First-principles data

Calculations on PdPtGe2 in Pmc21 (1 + 1 superlattice) with revPBE (remark: doubtful: it includes the strain energy of another functional's geometry) yield a heat of formation of -0.4 eV atom⁻¹.
Calculations on WMoTi2CN in No. 44 (superlattice, 1/1 stacking) with PET-OMAD-S (machine-learned potential) yield a volume per atom of 12 Å³/atom.
Calculations on HfMgZn4 intermetallic in No. 216 (superlattice, 1/1 stacking) with DFT-PBEsol (remark: doubtful) yield an average DOS within approximately ±0.4 eV of the Fermi level of 0.578 states/eV per atom.
Calculations on TiZrSi2N4O2 in No. 1 (superlattice, 1/1 stacking) with DFT-PBE yield a volume per atom of 15 Å³/atom.
With DFT (LDA), we obtain for a 2D slab of NiClBr (bilayer, 180° twist, Cl on top of Cl) (remark: doubtful) an E_vac − E_VBM of 5.3 eV.
Calculations on a 2D slab of BiAsSe2Te with PBE+D3(BJ) (remark: doubtful) yield an electron affinity (EA) of 4.9 eV.
With MS2, we obtain for a 2D slab of HfSTe an average DOS within approximately ±0.2 eV of the Fermi level of 0.203 states/eV per atom.
Calculations on PrTaTe (praseodymium tantalum telluride) in No. 129 with HSE03 yield a calculated band gap of 0.0 eV.